[r2SCAN] LaCuGa₃ intermetallic (space group I4mm): lowest principal value of ρ_e-ph at room temperature from the r2SCAN functional = 17.28 μΩ-cm, resistivity anisotropy ρ_max/ρ_min (r2SCAN) = 1.64, phonon-limited electrical resistivity at 77 K from the Ziman formula = 3.62 μΩ-cm, temperature coefficient of the phonon-limited resistivity at room temperature in r2SCAN = 0.352 % per K, Drude relaxation time at room temperature (r2SCAN) = 11.0 fs, Drude plasma frequency calculated with r2SCAN = 4.73 eV
[r2SCAN] hafnium antimonide (HfSb) (space group P2₁3): lowest principal value of ρ_e-ph at room temperature from the r2SCAN functional = 21.53 μΩ-cm
[r2SCAN] ytterbium palladium germanide (YbPd₂Ge₂) (space group I4/mmm): lowest principal value of ρ_e-ph at room temperature from the r2SCAN functional = 21.35 μΩ-cm
[r2SCAN] lithium copper aluminum silicide (Li₂CuAlSi₂) (space group P4̄m2): lowest principal value of ρ_e-ph at room temperature from the r2SCAN functional = 11.36 μΩ-cm, resistivity anisotropy ρ_max/ρ_min (r2SCAN) = 1.32, phonon-limited resistivity at 77 K from the Ziman formula (r2SCAN) = 1.46 μΩ-cm, temperature coefficient of resistivity (TCR) due to electron-phonon scattering at room temperature = 0.394 % per K, Drude relaxation time at room temperature (r2SCAN) = 12.7 fs, Drude plasma frequency calculated with r2SCAN = 5.58 eV
[r2SCAN] Zr2GeTe2 (space group R-3m): lowest principal value of ρ_e-ph at room temperature from the r2SCAN functional = 20.48 μΩ-cm, resistivity anisotropy ρ_max/ρ_min (r2SCAN) = 3.22, phonon-limited resistivity at 77 K from the Ziman formula (r2SCAN) = 4.10 μΩ-cm, temperature coefficient of the phonon-limited resistivity at room temperature in r2SCAN = 0.363 % per K, Drude relaxation time at room temperature (r2SCAN) = 15.3 fs, Drude plasma frequency calculated with r2SCAN = 3.47 eV
[r2SCAN] LaSn intermetallic (space group Cmcm): lowest principal value of ρ_e-ph at room temperature from the r2SCAN functional = 31.80 μΩ-cm, resistivity anisotropy ρ_max/ρ_min (r2SCAN) = 5.82, phonon-limited electrical resistivity at 77 K from the Ziman formula = 12.37 μΩ-cm, temperature coefficient of the phonon-limited resistivity at room temperature in r2SCAN = 0.35 % per K, Drude relaxation time at room temperature (r2SCAN) = 9.6 fs, Drude plasma frequency calculated with r2SCAN = 2.89 eV
[r2SCAN] LaGa2Al2 (space group I4/mmm): lowest principal value of ρ_e-ph at room temperature from the r2SCAN functional = 15.92 μΩ-cm, resistivity anisotropy ρ_max/ρ_min (r2SCAN) = 1.55, phonon-limited electrical resistivity at 77 K from the Ziman formula = 3.44 μΩ-cm, temperature coefficient of the phonon-limited resistivity at room temperature in r2SCAN = 0.362 % per K, Drude relaxation time at room temperature (r2SCAN) = 8.4 fs, Drude plasma frequency calculated with r2SCAN = 5.28 eV
[r2SCAN] scandium thallium nitride (Sc₃TlN) (space group Pm3̄m): lowest principal value of ρ_e-ph at room temperature from the r2SCAN functional = 22.22 μΩ-cm, resistivity anisotropy ρ_max/ρ_min (r2SCAN) = 1, phonon-limited electrical resistivity at 77 K from the Ziman formula = 1.74 μΩ-cm, temperature coefficient of the phonon-limited resistivity at room temperature in r2SCAN = 0.425 % per K, Drude relaxation time at room temperature (r2SCAN) = 25.6 fs, Drude plasma frequency calculated with r2SCAN = 2.93 eV